Simulation summary

Within optB88-vdW//rev-vdW-DF2, NiN* → Ni* + N* on Al-terminated NiAl(100) (remark: the same calculation in rev-vdW-DF2 missed its lab check) is found to have an activation barrier from the adsorbed reactant of 0.20 eV.
the reaction Si2Cl6* → 2 SiCl3* on Ni/Si-terminated NiSi(010) (axes b < a < c) was studied in r2SCAN+rVV10//rev-vdW-DF2 (remark: the same calculation in rev-vdW-DF2 missed its lab check; a lower path, on which other bonds change too, may exist; DFT didn't follow the whole path), where its activation barrier from the adsorbed reactant equals 0.24 eV and its energy of the transition state relative to the gas-phase reactant equals -0.40 eV.
the reaction Hf(CpH)Cl* → HfCl* + CpH* on Hf/N-terminated HfN(100) was studied in RPBE//rev-vdW-DF2 (remark: DFT didn't follow the whole path), where its activation barrier from the adsorbed reactant equals 1.88 eV.
the reaction Ir(EtCp)(CO)2* → Ir(cyclo[C(CHCH3)CHCHCHCH])(CO)2* + H* on Ir(111) precovered with 5.6 NH per nm² (1.61 nm² cell) was studied in RPBE//rev-vdW-DF2 (remark: the layer rearranges into a higher form than its reference, and a lower one may exist; an adsorbate's ring lies on the surface, and has nearly left its metal; the layer has a lower arrangement that the search missed; the search may have missed a lower arrangement of the layer), where its activation barrier from the adsorbed reactant equals 0.90 eV.